DFT results

According to HSE06, CuNiPd(110) surface in I4mm (5.6 Å thick) has a theoretical band gap of 0.00 eV.
At the HSE12s+SOC level, IrMg2Si2(100) surface in P4/mbm (6.2 Å thick) shows a theoretical band gap of 0.00 eV.
According to optB88-vdW, Pu2SbP in P4/mmm has a theoretical band gap of 0.00 eV.
At the PBEsol level, SiSn in P63mc (remark: doubtful: the gap is so narrow that the bands may be crossed or inverted) shows a theoretical band gap of 0.12 eV.
As measured, KO3I (P1) has an optical gap of 4.02 eV (single crystal, 298 K, optical absorption edge). According to HSE06@PBE, rhombohedral KO3I has a theoretical band gap of 3.49 eV.
At the HSE12s level, VSiSb in P4/nmm shows a theoretical band gap of 0.00 eV.
At the LDA+U level, the (100) surface of Fe5O8 in C2/m (4.8 Å film) shows a theoretical band gap of 0.00 eV.
According to LDA (VWN), Pt5RhAg3 in Fmm2 has a theoretical band gap of 0.00 eV.